{"formula": "amorphous InGaZnO4", "case": "O atom (bonded to 2 In and 2 Zn; 3.21 Å from the defect) at interstitial H (charge -1; as a hydroxyl; nearest metals Zn at 2.4 Å, Zn at 2.6 Å, In at 2.8 Å, In at 2.8 Å and In at 2.9 Å)", "xc": "LAK on r2SCAN geometries", "remark": "such values missed their lab check; a learned potential made the glass; it may ionize in a larger cell; metals trap two of the electrons, and in HSE06 such forms are almost never as stable as charge +1", "¹⁷O NMR quadrupolar coupling parameter C_Q [MHz]": -3.40}